LC-ωPBE-D3(BJ)/SMD//B3LYP-D4 gives the Ge-Ge bond oxidation of Ge(GeH3)3-GeH3 (germanium cluster model) by peracetic acid with HF in aqueous solution (one-step oxidation by 1 molar preassociated etchant with 3 added explicit waters) (remark: this method missed its lab check; B3LYP-D4 and ωB97M-V disagree, so the saddle may be misplaced; ωB97M-V's barriers for Ge and SiGe are far above those from measured etch rates) an effective activation Gibbs energy at 25 °C (maximum rise above the lowest preceding minimum, reactants included) of 177.0 kJ mol⁻¹ and a common logarithm of the transition-state theory (TST) rate per bond per second with 1 molar pre-associated etchant at 25 °C of -18.2.

ωB97M-V/SMD//B3LYP-D4 gives H2PO4⁻-assisted hydrolysis of the Si–N bond in Si(OH)3-NH2 (a silicon nitride cluster model) in aqueous solution (3 added explicit waters, c(etchant) = 1 mol/L, associative path instead of the lowest path located) (remark: this method missed its lab check; ωB97M-V's Si-N barriers are far below those from measured etch rates) an effective activation Gibbs energy at 25 °C (maximum rise above the lowest preceding minimum, reactants included) of 32.0 kJ mol⁻¹.

PBE0-D3(BJ)/SMD//B3LYP-D4 gives HF2⁻-mediated Si–N bond breaking in the Si(NH2)2(OH)-NHSiH3 cluster model of silicon nitride in water (1 further explicit water, 1 mol/L etchant, associative path other than the lowest one found) (remark: this method missed its lab check; with so few waters the barrier may be far off; ωB97M-V's Si-N barriers are far below those from measured etch rates) an effective activation Gibbs energy at 25 °C (maximum rise above the lowest preceding minimum, reactants included) of 67.0 kJ mol⁻¹.

r²SCAN-D4/SMD//B3LYP-D4 gives the cleavage of the Si–Si bond in the Si cluster model SiH2(SiH3)-SiH3 by HF in water (direct reaction in 1 M etchant without forming an adduct, 4 extra explicit solvent waters) (remark: this method missed its lab check) an effective activation Gibbs energy at 25 °C (maximum rise above the lowest preceding minimum, reactants included) of 106.0 kJ mol⁻¹ and a decadic logarithm of the Eyring–Polanyi rate per bond in s⁻¹ at 25 °C with etchant at 1 mol dm⁻³ of -5.8.

ωB97M-V/C-PCM//B3LYP-D4 predicts that the aqueous cleavage of the Si-H bond of SiH(GeH3)(OH)-H (a cluster model of SiGe) by HF2⁻ (3 further explicit waters, etchant at 1 mol/L, associative path) (remark: this method missed its lab check) has an effective activation Gibbs energy at 25 °C (maximum rise above the lowest preceding minimum, reactants included) of 55.3 kJ mol⁻¹ and a decadic logarithm of the Eyring–Polanyi rate per bond in s⁻¹ at 25 °C with etchant at 1 mol dm⁻³ of 3.1.

ωB97M-V/C-PCM//B3LYP-D4 predicts that cleavage of the Si-O bond of Si(CH3)2-O by OH⁻ in aqueous solution, ring Si(CH3)2O(SiH2O) (cluster model of a low-k organosilicate) (direct reaction in 1 M etchant without forming an adduct, 3 extra explicit solvent waters) (remark: this method missed its lab check) has an effective activation Gibbs energy at 25 °C (maximum rise above the lowest preceding minimum, reactants included) of 39.4 kJ mol⁻¹ and a decadic logarithm of the Eyring–Polanyi rate per bond in s⁻¹ at 25 °C with etchant at 1 mol dm⁻³ of 5.9.

ωB97M-V/SMD//B3LYP-D4 predicts that the aqueous cleavage of the Ge-O bond of GeH(GeH3)2-OH (a cluster model of germanium) by OH⁻ (explicit solvation by 3 further H2O, 1 mol dm⁻³ etchant, by an associative mechanism) (remark: this method missed its lab check) has an effective activation Gibbs energy at 25 °C (maximum rise above the lowest preceding minimum, reactants included) of 36.5 kJ mol⁻¹, a decadic logarithm of the Eyring–Polanyi rate per bond in s⁻¹ at 25 °C with etchant at 1 mol dm⁻³ of 6.4 and a log k_2 (Eyring, per bond, k_2 in M⁻¹ s⁻¹, 25 °C, infinite dilution) of 6.4.

ωB97M-V/SMD//B3LYP-D4 predicts that the Ge-N bond-breaking reaction in wet etching of an oxidized germanium nitride surface (modeled as the cluster GeF3-NH2) by aqueous HCl (3 extra explicit H2O, [preassociated etchant] = 1 M, associative alternative to the lowest-energy path found) (remark: this method missed its lab check) has an effective activation Gibbs energy at 25 °C (maximum rise above the lowest preceding minimum, reactants included) of 85.8 kJ mol⁻¹.